Simulation summary

Within optB88-vdW//rev-vdW-DF2, the reaction AlH* → Al* + H* on Al-terminated RuAl(100) (remark: this method puts whole depositions too far uphill) is found to have a Δ_rE for separately adsorbed species of 0.31 eV.